DFT results

a freestanding (001)-oriented ZrO<sub>2</sub> thin film 12 cation layers thick, cut from the ferroelectric orthorhombic Pca2_1 phase (polar c axis, OH⁻ groups added to the positive face and H⁺ ions to the negative face, 1 of each per 27 Å² surface cell) was studied in one-shot HSE06 on r2SCAN+rVV10 orbitals and geometries (remark: not checked against measurements; sensitive to the arrangement of H; the k-mesh can miss a band edge), where its electron affinity (from the bulk band edge, polarization's positive face) equals 2.04 eV and its electron affinity (from the bulk band edge, polarization's negative face) equals 1.68 eV. an unsupported (100) thin film of I41/amd anatase TiO<sub>2</sub> with a thickness of 8 metal-atom layers (2×1 cell, with 4 × (O replaced by 2 F) on each face per 72 Å² cell) was studied in one-shot HSE06 on r2SCAN+rVV10 orbitals and geometries (remark: not checked against measurements; one-shot gaps come out too wide in this compound; the k-mesh can miss a band edge), where its electron affinity (from the bulk band edge, mean of both faces) equals 6.34 eV. Within r2SCAN+rVV10, a freestanding (101)-oriented HfO<sub>2</sub> thin film 8 cation layers thick, cut from the ferroelectric orthorhombic Pca2_1 phase (c-axis polarization, 3 H<sub>2</sub>O added to each side of the slab, in-plane cell area 36 Å²) (remark: not checked against measurements; it may have no barrier to the lower form; sensitive to the arrangement of H; only metastable; the k-mesh can miss a band edge) is found to have an electron affinity (from the bulk band edge, polarization's positive face) of -0.49 eV and an electron affinity (from the bulk band edge, polarization's negative face) of 2.61 eV. a slab model of the monoclinic Hf<sub>0.5</sub>Zr<sub>0.5</sub>O<sub>2</sub> (100) surface (P21/c, free-standing, 6 cation layers) (Hf planes alternating with Zr planes, H<sub>2</sub>O coverage: 3 per 27 Å² cell on each face) was studied in one-shot HSE06 on r2SCAN+rVV10 orbitals and geometries (remark: not checked against measurements; some molecules are loosely bound and turn easily; sensitive to the arrangement of H; the k-mesh can miss a band edge), where its electron affinity (from the bulk band edge, mean of both faces) equals 1.80 eV. Within r2SCAN+rVV10, free-standing wz-GaN(11-20) (bulk space group P6_3mc, thickness of 10 cation layers) (uncapped, biaxial strain: -2%) (remark: not checked against measurements; the k-mesh can miss a band edge) is found to have an electron affinity (from the bulk band edge, mean of both faces) of 3.55 eV. Within r2SCAN+rVV10, a freestanding corundum-type Al<sub>2</sub>O<sub>3</sub> (α phase, R-3c) nanosheet with (01-12) faces and a thickness of 8 cation layers (orientation given for a 4.8 × 4.8 × 13.0 Å bulk cell, top and bottom each with 1 × (O exchanged for 2 F) per 24 Å²) (remark: not checked against measurements; the k-mesh can miss a band edge) is found to have an electron affinity (from the bulk band edge, mean of both faces) of 2.74 eV. Within one-shot HSE06 on r2SCAN+rVV10 orbitals and geometries, free-standing wz-ZnO(10-10) (bulk space group P6_3mc, thickness of 6 cation layers) (2×1 cell of area 34 Å², 1 O added to each side in a peroxo configuration) (remark: not checked against measurements; the k-mesh can miss a band edge) is found to have an electron affinity (from the bulk band edge, mean of both faces) of 5.69 eV. Within r2SCAN+rVV10, free-standing wz-AlN(11-20) (bulk space group P6_3mc, thickness of 10 cation layers) (uncapped, biaxial strain: +2%) (remark: not checked against measurements; the k-mesh can miss a band edge) is found to have an electron affinity (from the bulk band edge, mean of both faces) of 1.62 eV.